With r2SCAN+rVV10 with HSE06 band edges, we obtain for F-43m SiC(110) with an Im-3m Cr(110) overlayer (remark: this method failed a lab check: a barrier's change between two metals on one substrate) an electron barrier of 0.375 eV and a hole barrier of 1.85 eV. Experiment gives Cr on SiC a Schottky barrier for electrons of 1.2 eV (300 K, n-type, highest reported value). Calculations on Fm-3m NaBr(100) on P4₂/mmc PtS(112), lattice match 2 with r2SCAN+rVV10 with HSE06 band edges yield a valence offset (film less substrate) of -2.14 eV and a conduction offset (film less substrate) of 1.63 eV. Calculations on P6₃/mmc Mg(10-11) on P6₃/mcm Ti₅Si₃(10-10), lattice match 2 with r2SCAN+rVV10 yield a work of separation of 2.62 J/m², a shortest distance across of 2.71 Å and a contact potential of 0.184 eV. With r²SCAN, we obtain for Ta₄NiP in Pmc2₁ a net magnetic moment of 0.00 μB per atom.